Calculated properties

According to DFT (r2SCAN), Cs2YInI6 [P4/mmm] has a calculated density of 4.062 g/cc, an average nearest-neighbor distance ⟨dNN⟩ of 3.260 Å, a lattice parameter along the a axis of 6.273 Å, a lattice constant c of 12.79 Å and an average distance from the Y site to its 6 nearest neighbors of 3.075 Å.
According to DFT (LDA), GeC2N2Se2 [P-1, no. 2] has a CBM effective mass of 0.68 m0.